| Crystal | Space group | Case | Method | Remark | Result |
|---|---|---|---|---|---|
| the reaction CHNH2* → NH2* + CH* on Al/Ir-terminated IrAl(110) | - | - | harmonic transition-state theory on optB88-vdW//rev-vdW-DF2 | the same calculation in rev-vdW-DF2 missed its lab check on barriers | log10 of the forward rate constant in s⁻¹ (200 °C) 2.7; log10 of the forward rate constant in s⁻¹ (300 °C) 4.6; log10 of the forward rate constant in s⁻¹ (400 °C) 5.9; log10 of the backward rate constant in s⁻¹ (300 °C, per site at unit coverages) 6.7 |
| cubic Al | Fm-3m, no. 225 | freestanding 1.15-nm-thick (111)-oriented thin film, 5 atomic layers, with 7.3 O atoms/nm² adsorbed in an ordered layer on the top face | r2SCAN meta-GGA | this method missed its lab check on elements' work functions | work function (mean of the top and bottom faces) 4.21 eV |
| Pd_Te in free-standing monolayer 2H-MoTe2 | - | - | HSE06 hybrid DFT | may be a broken-symmetry spin state; such sites, shapes and spins missed their lab check | net spin moment (charge -1) 1 μB; net spin moment (charge -2) 2 μB |
| Si | - | pair made of a substitutional S impurity and a substitutional Al impurity, charge 0, spin 1/2, about Cs symmetry, nucleus: Si with 4 Si at 2.35 to 2.36 Å, 3.65 Å from the atom with the most spin, mean of 2 alike | HSE06 hybrid DFT | the isotropic part lacks core polarization | isotropic ²⁹Si hyperfine coupling a -34.2 MHz; axial ²⁹Si hyperfine coupling b (A∥ = a + 2b) -2.05 MHz |
| β-SiC | - | pair made of a substitutional O impurity at the C site and a substitutional B impurity at the Si site, in its lowest form at each charge | HSE06 hybrid DFT | not checked against measurements | change in formation energy at a hydrostatic volume change of -1.5% (charge +1, Fermi level at the valence band top) -147 meV; change in formation energy at a hydrostatic volume change of +1.5% (charge +1, Fermi level at the valence band top) 139 meV; change in formation energy at -2% biaxial strain in the (001) plane in the most favourable orientation (charge +1, Fermi level at the valence band top) -197 meV; change in formation energy at +2% biaxial strain in the (001) plane in the most favourable orientation (charge +1, Fermi level at the valence band top) 375 meV; change in formation energy at -1% strain under uniaxial stress along [110] in the most favourable orientation (charge +1, Fermi level at the valence band top) -62 meV; change in formation energy at +1% strain under uniaxial stress along [110] in the most favourable orientation (charge +1, Fermi level at the valence band top) 41 meV |
| clean Mo(110) surface | - | C atom (in CO; bonded to O, and to 3 Mo of the surface) of the adsorbed product of the step CoCp(CO)2 → Co(C5H5)(CO)* + CO*, coverage 0.89 per nm² | r²SCAN ΔSCF on r²SCAN+rVV10 geometries | its lab check passed, but had no case like this; the product may have lower forms | core-level C 1s binding energy (from the Fermi level, calibrated to one measured line) 284.49 eV |
| hydroxylated wurtzite ZnO(10-10), with 3.0 terminal OH, 3.0 bridging OH and 3.0 H2O per nm² | - | reaction O-H* + SiMe3(NMe2) → O-SiMe3* + HNMe2 (first ligand exchange), 1.34 nm² cell | r²SCAN+rVV10 | - | zero-point correction to the activation barrier (from the adsorbed state) 0.03 eV; zero-point correction to the transition-state energy (relative to the separated reactants) 0.02 eV; zero-point correction to the adsorption energy before reaction -0.01 eV; zero-point correction to the reaction energy (from the separated reactants to the separated products) 0.00 eV |
| amorphous ternary oxide containing indium and zinc in a mole ratio of 1 to 3 | - | O atom (bonded to 1 In and 2 Zn; to 1 In and 3 Zn without the defect; 2.56 Å from the defect) at interstitial H (charge -1; as a hydroxyl; nearest metals Zn at 2.2 Å, Zn at 2.4 Å, Zn at 2.4 Å, In at 2.6 Å and Zn at 2.7 Å) | LAK on r²SCAN geometries | such values missed their lab check; a learned potential made the glass; it may ionize in a larger cell; metals trap two of the electrons, and in HSE06 such forms are almost never as stable as charge +1; includes a lasting rearrangement of the glass | quadrupole coupling C_Q of ¹⁷O 3.87 MHz |
| zinc blende GaN with Zn on 12.5% of the cation sites and Zr on 12.5% of the cation sites | - | stress-free, one quasi-random Ga36Zn6Zr6N48 cell | r2SCAN meta-GGA | not checked against measurements | lattice constant a 4.573 Å |
| one Fe atom on suspended single-layer 1H-MoTe2 with two vertically aligned Te vacancies, one per face | - | at the transition state for passing through | r²SCAN+rVV10 | - | distance from the sheet's mid-plane 1.43 Å; Bader charge of Fe 0.25 e; Hirshfeld moment of Fe 2.87 μB; net spin moment 2 μB; shortest Fe-Mo distance 2.43 Å; shortest Fe-Te distance 2.60 Å |
| clean Si(001)-2×1 | - | reaction Ge2H6(g) → Ge2H5* + H* (dissociative adsorption) at neighbouring atoms of two dimers in one row (bare Ge and bare Ge), 2.36 nm² cell | rev-vdW-DF2//r²SCAN+rVV10 | r2SCAN+rVV10 missed its lab check on barriers | activation barrier (from the adsorbed state) 0.33 eV; transition-state energy (relative to the separated reactants) -0.26 eV; reverse barrier 1.31 eV |
| clean NiO(100) with adsorbed TiCl4 | - | coverage 0.73 per nm², intact | r²SCAN+rVV10 | no Hubbard U | net Bader charge on the adsorbate -0.26 e; vacuum level shift on adsorption 0.59 eV; magnitude of the adsorbate's Hirshfeld spin moment 0.00 μB |
| isolated system of one neutral niobium atom and one neutral palladium atom | - | lowest electronic state found, relative to the separate atoms | scalar-relativistic Hartree-Fock | not checked against measurements | interaction energy (0.3 Å apart) 11113.8 eV; interaction energy (0.35 Å apart) 7624.4 eV; interaction energy (0.4 Å apart) 5317.2 eV; interaction energy (0.45 Å apart) 3748.6 eV; interaction energy (0.5 Å apart) 2730.0 eV; interaction energy (0.6 Å apart) 1558.4 eV |
| planar-constrained hexagonal h-AlN with 25% of the cations replaced by Mg and 25% by Si | - | stress-free, one quasi-random Al24Mg12Si12N48 cell | DFT-LDA | not checked against measurements | lattice constant a 3.294 Å; lattice constant c 4.119 Å |
| a shorted capacitor of wurtzite Al0.67Sc0.33N (0001) between Si-ended CoSi2(111) electrodes | - | 8 cation planes thick, ordered alloy with zigzag chains of the rarer cation, fluorite-type CoSi2 strained to fit the film, abrupt single-domain model, polarized from bottom to top, with one N moved from the film's outermost layer into the electrode at the bottom interface, one per 83 Å², neutral cell, planes counted from the interface that the polarization points away from | r²SCAN+rVV10 | not checked against measurements; an electrode reconstructed | density of states at the Fermi level in cation plane 7 0.0050 per eV per cation; density of states at the Fermi level in cation plane 8 0.050 per eV per cation |
| AlN | - | Al-site vacancy, charge -3, atom: N with 3 Al at 1.78 to 1.80 Å, 2.1 Å from the defect | PBEsol ΔSCF on r²SCAN geometries | such values missed their lab check | core-level N 1s binding-energy shift (relative to the perfect crystal) -2.95 eV |